First-principles data

At the a collision-limit estimate on CCSD(T)//PBE0-D3(BJ) with Lindemann falloff level, the gas-phase reaction Al(Me-amd)(C2H5)2 → Al(C2H5)2 + Me-amd (Me-amd: N,N'-dimethylacetamidinate) (remark: not checked against measurements; the program warned about an electronic state) shows a log10 of an upper bound on the rate constant in s⁻¹ at 300 °C, in 100 Pa of N2 of -27.1.
According to transition-state theory on optB88-vdW//r2SCAN+rVV10, the reaction [C2H3O2]* + Ru(EtCp)2 → EtCp* + [C2H3O2]Ru(EtCp)* (Ru(EtCp)2 = bis(ethylcyclopentadienyl)ruthenium) at a full inhibitor layer of acetic acid (bound by AcOH + OH* → C2H3O2* + H2O; 5.7 per nm²) on wurtzite CoO(0001) with 5.7 bridging OH per nm² (a model of cobalt's native oxide) (1.40 nm² cell, gas at 10 Pa) (remark: not checked against measurements; from a constrained structure, not a true saddle; this method nearly closes the oxide's gap; with estimated vibrations) has a lg(k/s⁻¹) for the reaction starting from the adsorbed state, 250 °C of -27.6.
According to ωB97M-V//ωB97X-D3(BJ), the gas-phase protolysis Rh(acac)(cod) + HCl → Rh(cod)Cl + Hacac (Hacac: acetylacetone (enol), acac: acetylacetonate, cod: 1,5-cyclooctadiene) (remark: this method missed its lab check on activation energies; the saddle lies below the separated products) has a ΔH‡(298 K) relative to separated reactants on the singlet surface of 18.5 kJ/mol.
At the rev-vdW-DF2//r2SCAN+rVV10 level, the reaction HfCl4 → HfCl3* + Cl* at a full inhibitor layer of aniline (bound by aniline → C6H6N* + ½ H2; 1.9 per nm²) on clean (0001) facet of Ru (1.57 nm² cell) (remark: not checked against measurements) shows a transition-state energy relative to the separated reactants of -2.81 eV, an activation energy from the adsorbed state of 0.01 eV, a ΔE‡ shift of the TS level by the inhibitor (inhibited − uninhibited, best site on each) of -0.48 eV and a ΔE, separated reactants → adsorbed products of -3.04 eV.
According to hybrid DFT (HSE06), As replacing O in monoclinic hafnium dioxide in P21/c (on the O site with 3 Hf neighbours at a mean 2.08 Å, net spin 0 μB at charge +1 and 1 μB at charge 0) (remark: it has rearranged away from the named sites; one charge is never the lowest (negative U)) has a ΔQ (+1/0) of 5.23 amu^½ Å and a largest atomic displacement between the +1 and 0 charge states of 0.48 Å.
According to PBEsol on HSE06 geometries, interstitial N in β-Ga2O3 in C2/m (charge +1, spin 1, about Cs symmetry, nucleus: Ga with 4 O at 1.79 to 2.01 Å, 2.69 Å from the atom with the most spin) has a CQ(⁶⁹Ga) of 69.7 MHz and a ∫(ρ↑ − ρ↓) dV over the atom's Voronoi cell of 0.022 electrons.
At the B2GP-PLYP-D3(BJ)//ωB97X-D3(BJ) level, the gas-phase ion-pair formation e⁻ + SnCl4(PMe3) → SnCl4⁻ + PMe3⁺ + e⁻ (remark: not checked against measurements) shows an Eth (thermochemical, 0 K) of 6.23 eV.
According to DFT-PBEsol, wurtzite AlN with Si on 12.5% of the cation sites and compensating vacancies on 4.17% of the cation sites (stress-free, one quasi-random Al40Si6N48 cell) has a vL along c at constant D of 10.56 km/s.
According to r2SCAN with HSE06 band edges, C replacing Al in α-aluminium oxide (remark: this method missed its lab check on levels) has an E_ZPL (hole capture, initial charge 0) of 4.51 eV, a relaxation energy for hole capture in charge state 0 of 1.90 eV, a mean phonon energy of the q → q + 1 hole-capture transition with q = 0 of 85 meV, a lower-bound estimate of the Huang–Rhys parameter S for hole trapping in charge state 0 of 22.5, a classical NMP hole-capture barrier (initial charge state 0) of 0.90 eV and a full width at half maximum of the emission band at 300 K for hole capture at charge 0 of 0.98 eV.
According to PBE0-D3(BJ)/SMD//B3LYP-D4 with 12 explicit outer waters, the cathodic half-reaction converting [Fe(C6H4O2)(H2O)4]⁺ to neutral [Fe(C6H4O2)(H2O)4] in aqueous media (ligand, in any protonation state: catecholate) (remark: the method's mean absolute error on like measurements is 0.19 V; a ligand is largely a radical, so the oxidation state is only formal) has a standard potential E° vs. SHE of 0.35 V.
At the r2SCAN ΔSCF on r2SCAN+rVV10 geometries level, an F atom (in F5W; bonded to W, and to Mo of the surface; one of 4 alike) of the adsorbed product of the step WF6 → WF5* + F* on uncovered (110) face of molybdenum (coverage 0.89 per nm²) (remark: its lab check passed, but had no case like this; the product may have lower forms) shows a BE(F 1s) relative to the Fermi edge with single-line experimental calibration of 684.67 eV.
According to hybrid DFT (HSE06), a missing N atom in β-trisilicon tetranitride in P63/m (charge -2, spin 1/2, on the N site with 3 Si at a mean 1.74 Å, about Cs symmetry, nucleus: Si with 4 N at 1.70 to 1.75 Å, 3.23 Å from the atom with the most spin) (remark: the isotropic part lacks core polarization) has an isotropic HFCC of ²⁹Si of -69.1 MHz and an anisotropic part b of the silicon-29 hyperfine interaction (where A∥ = a + 2b) of -3.06 MHz.